Task: estimate the r2SCAN with independent particles and G0W0's gap result for Ba2CdS3 in Pnma (gap: G0W0, wavelength: 589, thickness: 500).
Answer: polarization-dependent absorption edge shift 0.19 eV, abs. coeff. (589 nm) 0.00 per μm, photovoltaic efficiency limit for an absorber thickness of 500 nm 0.2 %, electronic contribution to the relative permittivity at the independent-particle level 4.73 and constringence 20.4